Crystal & Space group & Method & Remark & Excess enthalpy over a mechanical mixture of Pa$\bar{3}$ SnO$_{2}$ and Pa$\bar{3}$ ZrO$_{2}$ [meV/atom] \\
\hline
monoclinic SnZrO$_{4}$ & P2$_{1}$/c & DFT (PBEsol) & doubtful: the cell and its end members may not have kept one structure & 61.65 \\